compound  space group  system  theory  remark  result
N2S7  P-1, no. 2  -  rev-vdW-DF2  -  harmonic mean of the directional hole effective masses 1.273 m₀
ZrNi5As  P4/mmm, no. 123  -  PBEsol  -  average volume per atom 12.9 Å3/atom
MnFe2CoNi  Fmm2, no. 42  -  PBEsol  without LO-TO splitting  ω_max(Γ) 316 cm-1
CuPO3  P4_2/mnm, no. 136  -  HSE06  -  calculated smallest valence-to-conduction band gap at the same k-point 2.404 eV
AlTi2C  Cmmm, no. 65  -  PBEsol  -  N(E) within ~0.2 eV of EF 0.752 states/eV per atom; ⟨vF⟩ 2.790 10⁵ m/s
Ag7Pd2  I4/mmm  -  EAM (force field)  -  bulk modulus B 110 GPa
W2Re3S6Se4  Cm, no. 8  at 8 GPa  r2SCAN+D3(BJ)  -  longest Se–X distance (X = first-shell neighbor) 2.567 angstrom; ΔV/V -10.41 %
AsInO3  Pnma, no. 62  -  PBEsol  -  wavenumber of the lowest-lying optical phonon at the Brillouin zone centre (negative if imaginary) 82.39 cm-1
LiZrCoSi  F-43m, no. 216  lattice fixed to that of LiZrIrSi  HSE06  -  bulk modulus B 88 GPa
Sc2Rh4ZnGe  R-3m, no. 166  -  PBEsol  -  bulk modulus B 184 GPa
Ag2ZnSnSTe3  Cm  -  r2SCAN  doubtful: so small a gap may close between the k-points  strong-absorption onset (α = 10 μm⁻¹) 1.486 eV; reflectance (589 nm) 26.54 %; index of refraction at 589 nm 2.951; 589 nm extinction coefficient 0.676; index of refraction at 193 nm 1.673; 193 nm extinction coefficient 2.046
MoIr3Al2  P4/mmm  -  SG4  -  N(E) within ~0.2 eV of EF 0.277 states/eV per atom; Voigt–Reuss–Hill shear modulus 159.9 GPa; Hill Young's modulus EH 403.0 GPa; C11 518.6 GPa; C12 139.4 GPa; C13 204.8 GPa
Ir2Ni  P-3m1, no. 164  +1.5% biaxial strain in (11-20), no Poisson relaxation  PBEsol+SOC  -  calculated electronic band gap 0.00 eV
Cr2OSBr2  Pmmn  at 1 GPa  r2SCAN+rVV10  -  average volume per atom 19.5 Å3/atom
Ru2In3Pb  Pmmm, no. 47  -  r2SCAN  -  average volume per atom 21.6 Å3/atom
Y4Al5Zn  Amm2, no. 38  [100] axis strained uniaxially by +1%  r2SCAN  -  longest Al–X distance (X = first-shell neighbor) 2.669 angstrom; average transverse strain -0.318 %
Pd2AgSn  P4/mmm, no. 123  -  RPA@r2SCAN  doubtful: it includes the strain energy of another functional's geometry  ΔEf -0.38 eV per atom
K2ZnSnSe4  I-42m, no. 121  -  AM05  doubtful  conduction-band effective mass 0.51 m₀
SiP2O7  P63/m  -  LDA  -  calculated smallest valence-to-conduction band gap at the same k-point 6.199 eV
Cs3TaS4  I-42m  -  PBEsol  -  ΔEf -1.20 eV per atom
AgCNS  C2/c  -3% uniaxial strain along [100]  PBEsol  doubtful: it relaxed to a cell whose proportions differ from the given one's by over 8%  conduction-band effective mass 0.51 m₀
ZnHfO3  R3c, no. 161  -  vdW-DF  -  C33 239.9 GPa; C44 77.99 GPa; Poisson's ratio (Voigt–Reuss–Hill average) 0.295; longitudinal wave speed cL in a polycrystal 5.842 km/s; polycrystalline shear wave velocity 3.149 km/s; Debye temperature from elastic constants 454.2 K
Co4CuNiAl2  Cmmm  -  rMS-RPBEl  doubtful: it includes the strain energy of another functional's geometry  ΔEf -0.23 eV per atom
RuCo4Ni  Amm2, no. 38  -  SevenNet-l3i5 (machine-learned potential)  -  bulk modulus B 208 GPa